Computed values

Formula	Space group	Case	Method	Remark	Result
ZnSiP2 (zinc silicon phosphide)	R3m	(11-20) surface plane, 7.6 Å thick film	PBEsol	-	surface energy γ 0.69 J m⁻²
Cd2ZnO3	C2/m	-	MACE-MPA-0 (machine-learned potential)	-	mean atomic volume 12.5 A^3/atom
ZrTe5	Cmcm	sheet, 2 layers	LDA	doubtful: the k-points may have missed a band edge, or a crossing of bands	IP 4.65 eV
TaSe2 (tantalum diselenide)	-	P incorporated on the Se sublattice in a sheet, 1 in every 24 substituted	r²SCAN	-	computed energy gap between occupied and unoccupied states 0.000 eV
In3GaAl2N6	P1	neutral In vacancy (site 3 of 3), 24-atom cell	PBEsol	doubtful: it relaxed to a cell whose proportions differ from the given one's by over 8%	total spin moment ms of the cell 3 μ_B; maximum site-projected spin moment 0.461 μ_B
CsGeBr2Cl	Cm	(010) surface, 12.0 Å film	PBE+D3(BJ)	-	IP 5.76 eV
GaAlO3	R32	Sn substituting for Al, 1 in 8	optB88-vdW	doubtful: it includes the strain energy of another functional's geometry	substitution energy 6.48 eV
B2NP	R3m	(11-20) surface, 8.6 Å film	r²SCAN	-	electron affinity (EA) 4.43 eV
InBGa4Al6Sb12	Cm	-	TPSS	-	directionally averaged hole effective mass (harmonic mean) 0.132 m0
hafnium vanadium carbide HfV2C3	Immm	-	PET-OMat-S (machine-learned potential)	-	transverse sound velocity vt of the polycrystalline aggregate 4.235 km s⁻¹; θD from elastic constants 646.0 K
B3P2N	Cmc2_1	-	GFN1-xTB (tight binding)	-	bulk modulus B0 214 GPa
TiW2CN2	P-6m2	(11-20) surface, 5.7 Å film	PET-MAD-S 1.6 (machine-learned potential)	-	surface energy γ 3.33 J m⁻²